Calculated properties

- BBr$_3$ on Mo(111): r²SCAN+rVV10//rev-vdW-DF2 (remark: the same calculation in rev-vdW-DF2 missed its lab check; some starts fell apart, so it may be short-lived) binding energy to the surface (negative if bound) -3.39 eV, ΔE$_{form}$ with HBr, BH$_3$ and H$_2$ gases as the energy reference -5.48 eV
- SiI$_2$ on Cu(111): r²SCAN+rVV10//rev-vdW-DF2 (remark: the same calculation in rev-vdW-DF2 missed its lab check; some starts fell apart, so it may be short-lived) binding energy to the surface (negative if bound) -2.82 eV, ΔE$_{form}$ with HI, SiH$_4$ and H$_2$ gases as the energy reference -2.64 eV
- atomic Cl adsorbed on α-cristobalite SiO2(101) with 4.9 NH2 per nm², 0.61 adsorbates per nm²: ωB97M-V//r²SCAN+rVV10 (remark: not checked against measurements; the surface is metastable, as it has a lower form) ΔE$_{ads}$ (negative means binding) -0.60 eV, adsorption energy relative to ½ Cl$_2$ 0.65 eV
- O2 adsorbed on Ru/Si-terminated CsCl-type RuSi(110) precovered with 13.4 O per nm², 0.97 nm² cell: RPBE//rev-vdW-DF2 (remark: the same calculation in rev-vdW-DF2 missed its lab check on clean surfaces; the surface itself rearranges; the layer rearranges into a higher form than its reference, and a lower one may exist; an adsorbed state may be short-lived; it may split as it lands; the layer has a lower arrangement that the search missed; may include a further rebuilding of the surface) binding energy to the surface (negative if bound) -1.41 eV
- β-Si$_3$N$_4$(0001) surface bearing 6.0 OH and 6.0 NH per nm², with adsorbed F$_2$, not dissociated, surface concentration 0.67E14 cm-2: r²SCAN+rVV10 (remark: not checked against measurements; the surface is metastable, as it has a lower form; at best metastable, as a reacted form is lower in r2SCAN+rVV10) ΔE$_{ads}$ (negative means binding) -0.20 eV
- SiCl$_4$ on fluorinated cubic bixbyite Y$_2$O$_3$(111) with F_br at 3.1 nm⁻², not dissociated, surface concentration 0.52E14 cm-2: RPBE-D3//r²SCAN+rVV10 (remark: not checked against measurements; at best metastable, as a reacted form is lower in r2SCAN+rVV10) ΔE$_{ads}$ (negative means binding) -0.99 eV
- SiMe3(NMe2) adsorbed on bare Ru(0001), coverage 0.99 per nm², intact: RPA@PBEsol//r²SCAN+rVV10 (remark: not checked against measurements) ΔE$_{ads}$ (negative means binding) -0.88 eV
- ZnEt2 adsorbed on bare amorphous InGaZnO4, not dissociated, surface concentration 0.86E14 cm-2: ωB97M-V//r²SCAN+rVV10 (remark: not checked against measurements; one small patch, and a learned potential made the glass; at best metastable, as a reacted form is lower in r2SCAN+rVV10) ΔE$_{ads}$ (negative means binding) -1.65 eV
- AlCl3 adsorbed on graphite(0001), not dissociated, surface concentration 0.77E14 cm-2: r²SCAN+rVV10 (remark: not checked against measurements; counts from the monomer, though the vapour can be largely dimers) ΔE$_{ads}$ (negative means binding) -0.57 eV
- H2 adsorbed on bare Si(100), with buckled dimers (p(2×2)), coverage 0.85 per nm², intact: HSE06-D3//r²SCAN+rVV10 (remark: the same calculation in r2SCAN+rVV10 missed its lab check) ΔE$_{ads}$ (negative means binding) -0.10 eV
- SiMe4 adsorbed on fluorinated monoclinic HfO2(-111), with 18.3 F per nm², not dissociated, surface concentration 0.76E14 cm-2: ωB97M-V//r²SCAN+rVV10 (remark: not checked against measurements; the surface is metastable, as it has a lower form; a bond of the surface opens) ΔE$_{ads}$ (negative means binding) -0.44 eV
- SiH$_4$ adsorbed on the Si-terminated CoSi$_2$(111) surface: RPBE//rev-vdW-DF2 (remark: the same calculation in rev-vdW-DF2 missed its lab check; an adsorbed state has a lower form, perhaps behind a barrier) binding energy to the surface (negative if bound) 0.09 eV